DFT results

When γ-aluminum hydride is calculated with PBEsol, the static εr is 9.7.